Simulation summary

Q: What does ωB97M-V/SMD//B3LYP-D4 with 12 explicit outer waters give for the aqueous-phase ligand substitution step [SiF5(OH)]²⁻ + HF ⇄ [SiF6]²⁻ + H2O (remark: not checked against measurements, and ωB97M-V/SMD's mean absolute error on binding constants is 1.8 log units)?
A: The log10 equilibrium constant (25 °C) is 4.7 and the standard Gibbs free energy of reaction at 25 °C is -26.6 kJ/mol.

Q: What does r2SCAN+rVV10 with spin–orbit coupling give for free-standing monolayer 2H-WS2 (remark: such values missed their lab check)?
A: The valence band maximum vs. vacuum is -5.72 eV.

Q: What does LAK + Boltzmann transport with a constant mean free path give for LaZnGa in P6_3/mmc, hexagonal (relaxed using the r2SCAN functional) (remark: the same calculation in r2SCAN missed its lab check; the mean Hall coefficient's sign depends on the scattering that is assumed)?
A: The ordinary RH at 295 K (H ∥ a, low-field limit, negative if electron-like) is 0.282 ×10⁻¹⁰ m³/C, the 295 K low-field ordinary Hall coefficient (B along c, electrons negative, holes positive) is -0.725 ×10⁻¹⁰ m³/C and the ordinary Hall coefficient R0 in the weak-field limit at 295 K, averaged over directions (negative for electron-like carriers) is -0.054 ×10⁻¹⁰ m³/C.

Q: What does r2SCAN+rVV10 give for HfO2 (polar orthorhombic Pca2₁) doped with Sc on 6.25% of the cation sublattice and charge-balanced by vacancies on 1.56% of O sites ((001)-oriented film, ε = -3% (biaxial), one Hf30Sc2O63 special quasirandom structure, monodomain, x1 along the long cell axis, x3 along P referenced to fluorite) (remark: not checked against measurements)?
A: The piezoelectric constant e33 is -0.38 C/m², the piezoelectric constant e31 is -0.50 C/m², the piezoelectric constant e32 is -1.53 C/m², the piezoelectric constant e15 is 0.06 C/m² and the piezoelectric constant e24 is 0.82 C/m².

Task: estimate the PBE0-D3(BJ) result for the gas-phase reaction Al(tfac)3 → Al(tfac)2 + tfac (tfac: trifluoroacetylacetonato).
Answer: shortest Al-O bond to the ligand that leaves, measured in the reactant before dissociation 1.884 Å, r_max(Al–O), leaving ligand, reactant 1.887 Å, Σ(Wiberg-Mayer bond orders) to the leaving ligand 0.84, net charge on the dissociating ligand in the undissociated reactant from Bader analysis -0.86 e and De to unrelaxed fragments 632 kJ/mol

Q: What does ωB97M-V//ωB97X-D3(BJ) give for the gas-phase dissociation Y(tBu)Cl2⁺ → YCl2⁺ + tBu (remark: not checked against measurements)?
A: The dissociation energy D_0 is 1.83 eV.

Task: estimate the r2SCAN+rVV10 with spin–orbit coupling result for a vacancy of Se in free-standing monolayer 1T-SnSe2 (remark: a carrier spreads over the cell; such values missed their lab check).
Answer: ε(+2/+1) − Ev 0.16 eV, Ec − ε(+2/+1) 0.92 eV, CTL (+2/+1) w.r.t. vacuum -6.14 eV, ε(+1/0) − Ev 0.59 eV, Ec − ε(+1/0) 0.48 eV and CTL (+1/0) w.r.t. vacuum -5.70 eV

Q: What does harmonic transition-state theory on r2SCAN+rVV10//rev-vdW-DF2 give for the reaction Ru(cymene)* → Ru(cyclo[C(CH(CH2)(CH3))CHCHC(CH3)CHCH])* + H* on Ru(10-15) (cymene: p-cymene) (remark: the same calculation in rev-vdW-DF2 missed its lab check on barriers)?
A: The log10 of the forward rate coefficient in s⁻¹ at 200 °C is 9.4, the log10 of the forward rate coefficient in s⁻¹ at 300 °C is 10.0, the log10 of the forward rate coefficient in s⁻¹ at 400 °C is 10.5 and the base-10 logarithm of the per-site reverse rate constant in s⁻¹ at 300 °C and unit coverages is 5.5.